crystal; symmetry; system; functional; result
BiS2; C2/m, #12; S-site As, Wyckoff site 4i, x = 0.42, y = 0, z = 0.47; HSE06; "(+/3+) thermodynamic transition level above the valence band edge 0.52 eV; (+/3+) thermodynamic transition level below the conduction band edge 1.17 eV; (-/+) thermodynamic transition level above the valence band edge 0.57 eV; (-/+) thermodynamic transition level below the conduction band edge 1.12 eV"
H4K2Mg; I4/mmm, #139; Mg-on-K antisite; DD-RSH-CAM; "(0/+) thermodynamic transition level above the valence band edge 4.32 eV; (0/+) thermodynamic transition level below the conduction band edge 1.79 eV; (-/0) thermodynamic transition level above the valence band edge 4.47 eV; (-/0) thermodynamic transition level below the conduction band edge 1.64 eV"